r²SCAN run on Cs₂SeF₆ (space group P3̄m1) finished: atomic volume = 19.0 A^3/atom
r²SCAN+rVV10 run on SbTeSe₄ (space group P2/m) (remark: metallic, and in good metals electrons carry most of the heat) finished: ratio of bulk modulus to shear modulus = 2.30, longitudinal wave velocity = 3.03 km/s, shear wave velocity = 1.59 km/s, mean acoustic wave velocity = 1.78 km/s, characteristic Debye temperature Θ = 176 K, κ_min = 0.38 W/mK
r²SCAN run on NiPdSe (space group Pnma) finished: heat of formation = -0.19 eV/atom
r²SCAN+rVV10 run on TlAuSnTe2 (space group P2/c) finished: Fermi-level DOS projected onto Te 5p orbitals (per eV per Te atom) = 0.082
r²SCAN run on Sr2RhCu3Sn4 (space group P-4m2), 119Sn Mössbauer spectrum finished: average isomer shift relative to CaSnO₃ or SnO₂ = 1.89 mm/s
r²SCAN run on Be₁₅Ni₂Hf₂ (space group R3̄m) finished: average partial charge on hafnium by Bader partitioning = 1.45 e, average partial charge on nickel by Bader partitioning = -3.96 e
r²SCAN run on Be₁₅Cu₈Ta₆ (space group Fm3̄m) finished: heat of formation = -0.23 eV/atom
r²SCAN run on potassium neodymium tetraphosphate (KNdP₄O₁₂) (space group P2₁) finished: stiffness coefficient c44 = 29.4 GPa, stiffness coefficient c55 = 51.6 GPa, stiffness coefficient c66 = 41.2 GPa, stiffness coefficient c15 = -7.2 GPa, stiffness coefficient c25 = -10.8 GPa, stiffness coefficient c35 = 0.1 GPa
r²SCAN shifted to the HSE06 gap run on lithium oxide (Li₂O) (space group Pnma) finished: lowest photon energy with direct absorption coefficient α_dir ≥ 1 μm⁻¹ = 7.52 eV, computed absorption onset relative to the band gap = 0.04 eV, lowest photon energy with direct absorption coefficient α_dir ≥ 10 μm⁻¹ = 7.86 eV, linear absorption coefficient (direct transitions, 589 nm) = 0.00 per μm, limiting efficiency of a 0.5-micrometre-thick solar cell based on the direct absorption spectrum = 0.0 %
r²SCAN run on AlZnNi₁₄ (space group Amm2) finished: Ni 3d orbital occupancy per atom = 8.8, nickel 3d band centre (filled states only, Fermi level at zero) = -2.22 eV, Zn 3d orbital occupancy per atom = 9.9, zinc 3d band centre (filled states only, Fermi level at zero) = -7.73 eV, Al 3p orbital occupancy per atom = 2.8, aluminum 3p band centre (filled states only, Fermi level at zero) = -4.57 eV
r²SCAN shifted to the HSE06 gap run on BaZn₃C₄O₁₂ (space group R32) finished: static refractive index n(0) = 1.72, clamped-ion dielectric permittivity ε(∞) = 2.97, index of refraction at 589 nm = 1.74, birefringence Δn at long wavelengths = 0.166, birefringence at 589 nm = 0.175, constringence = 60
r²SCAN+rVV10 run on IrY₆Br₁₀ (space group P1̄) finished: Ir magnetic moment = -0.04 μB
r²SCAN run on Ta5Ru6Pd (space group Immm) finished: electronic density of states N(E_F) with SO coupling = 0.46 per eV per atom
r²SCAN run on Ca₂TlKF₈ (space group Pmmm) finished: computed minimum direct band gap = 2.85 eV, computed E_gap with SO coupling = 2.86 eV
r²SCAN run on InCa₃H₂ (space group Cmcm) finished: minimum calcium–hydrogen bond distance d_min = 2.24 angstrom, minimum calcium–indium bond distance d_min = 3.37 angstrom
r²SCAN run on KTaS5 (space group P21/c) finished: conduction-band effective mass = 2.50 m₀